Simulation summary

* O-vacancy–2F complex near the interface of an orthorhombic HfO2(100) layer on amorphous SiO2, 0.7 Å into the orthorhombic HfO2 from interface 1: HSE06 (remark: one site in one model; this method missed its lab check) isotropic O-17 hyperfine coupling of the atom with the most spin (charge state +1) -37.8 MHz